r2SCAN meta-GGA gives cleavage through a sheet of Y on Cu sites in the (100) plane of Cu in Fm-3m (3.92 Y per nm² or 1 per 4 primitive cells of the plane, neutral cell, cut between atomic planes 1.79 Å apart) (remark: not checked against measurements) a change in unrelaxed cleavage energy per Y atom with respect to the pristine crystal of -0.74 eV, an ideal cleavage strength (rigid separation) of 19.3 GPa and a relative change in cohesive strength (peak traction) vs. the pure crystal of -18.2 %.